Simulation summary

Crystal & Space group & Case & Functional & Result \\
\hline
Ti2AlC & R3m & - & r²SCAN & superconducting transition temperature for μ* = 0.10 0.00 K; superconducting transition temperature for μ* = 0.16 0.00 K \\
Ag2O3 & #43 & - & HSE06+SOC & intrinsic carrier concentration at 900 K 1.2e+16 per cm³ \\
ZnInGaTe2Se2 & #5 & - & r²SCAN+rVV10 and r²SCAN & hole Fröhlich coupling constant 0.594; hole polaron binding energy 14 meV; hole polaron effective mass 0.34 mₑ; averaged LO-phonon energy ELO 24 meV \\
Ga-jadeite (NaGaSi2O6) & - & - & r²SCAN & centre of the most intense infrared absorption band 874 cm⁻¹; IR intensity of the most intense mode 1251 km/mol; IR intensity summed over all modes 7101 km/mol; highest polar longitudinal optical phonon frequency 1168 cm⁻¹ \\
ordered Ba0.75Sr0.25S & #65 & T/K = 300 & r²SCAN+rVV10 & cubic-to-harmonic force ratio in percent at classical thermal displacements 19; percentage of the inverse lifetime of heat-carrying phonons due to four-phonon collisions 7; Wigner coherence term as a percentage of total κL 2 \\
Ba2Zn2P2O & #12 & - & r²SCAN & static k value 21.6 \\
CaGeTe2 & #6 & - & r²SCAN and r²SCAN+rVV10 & highest polar longitudinal optical phonon frequency 208 cm⁻¹ \\
KLiTe & #129 & T/K = 300 & r²SCAN+rVV10 & κph 2.8 W/(m·K); lattice thermal conductivity κl in the absence of isotopic disorder 2.9 W/(m·K); lattice thermal conductivity at a grain size of 100 nm 2.1 W/(m·K); lattice contribution to the thermal diffusivity 2.1 mm²/s; CV/V 1.32 MJ/(m³ K); anharmonic phonon linewidth as a percentage of phonon frequency (weighted by heat capacity) 1.9 \\